cubic ZrAu₂Ga in No. 225 was studied in HSE06 hybrid DFT, where its density of states within about 0.2 eV of the Fermi level equals 0.284 states/eV per atom. Within rev-vdW-DF2, Nb3Pd in Cmmm is found to have a density of states within about 0.2 eV of the Fermi level of 0.850 states/eV per atom and a mean Fermi velocity of 4.538 10⁵ m/s. TiMoGe2Si2 in C2 was studied in r2SCAN+rVV10+SOC, where its density of states within about 0.2 eV of the Fermi level equals 0.359 states/eV per atom. Within AM05, tetragonal SrCuPb in No. 109 is found to have a density of states within about 0.2 eV of the Fermi level of 0.515 states/eV per atom. MoPt2-type VNi₂ (-0.8% (010) biaxial strain) was studied in DFT (PBEsol), where its density of states within about 0.2 eV of the Fermi level equals 0.835 states/eV per atom, its mean Fermi velocity equals 3.606 10⁵ m/s, its energy relative to the unstrained cell equals 1.024 meV/atom and its mean in-plane stress, positive in tension equals -1.875 GPa. Within AM05, AgCu2Sn in Amm2 is found to have a density of states within about 0.2 eV of the Fermi level of 0.265 states/eV per atom. trigonal NbZrC in No. 156 was studied in MS2, where its density of states within about 0.2 eV of the Fermi level equals 1.004 states/eV per atom and its mean Fermi velocity equals 2.753 10⁵ m/s. Within DFT-LDA, monoclinic InAg₄Sn in No. 12 (fixed AuAg₄Sn cell) is found to have a density of states within about 0.2 eV of the Fermi level of 0.297 states/eV per atom.